Simulation summary

formula, symmetry, experimental value, functional, result
orthorhombic Y2Rh2Al, Immm, -, r2SCAN meta-GGA, elastic modulus c11 175 GPa; elastic modulus c12 89.2 GPa; elastic modulus c13 97.8 GPa; elastic modulus c22 195 GPa; elastic modulus c23 51.0 GPa; elastic modulus c33 166 GPa
tetragonal Sc2AuZn2, I4mm, -, r2SCAN meta-GGA, volume 17.8 A^3/atom
monoclinic NaLiMoF6, C2/c, -, r2SCAN+U, total magnetic moment per atom 0.22 Bohr magnetons per atom
WTe2, P-6m2, "WTe2 (1T', 6-layer polytype): band gap 0.06 eV (quantum spin Hall monolayer on bilayer graphene/6H-SiC, ARPES)", HSE06 hybrid DFT, calculated band-gap energy 1.39 eV
orthorhombic La4InSbN, Cmcm, -, r2SCAN+rVV10, PDOS(E_F) of nitrogen 2p orbitals per eV per atom of N 0.062
monoclinic SnAs2O7, P2_1/c, -, r2SCAN meta-GGA, bulk modulus K 37 GPa
Mn2WSe4, P1, -, HSE06 hybrid DFT, calculated minimum vertical gap between the valence and conduction bands 0.12 eV
Ba3LaRh2O9, P-3m1, -, r2SCAN meta-GGA, bulk modulus K 135 GPa